With r2SCAN, we obtain for bromine substituting for iodine in RbSr₂O₆I (R3̄) (1-in-4 replacement) a lattice parameter a of 6.266 Å, a unit cell dimension c of 14.28 Å, an average bond length at the dopant site (6 nearest neighbors) of 1.802 Å and a volume change per atom of -2.029 %.
With v2-sregTM, we obtain for bismuth substituting for aluminum in NiAs-type AlAs (x_Bi = 4.17%) a DOS within ~0.4 eV of E_F of 0.205 states/eV per atom.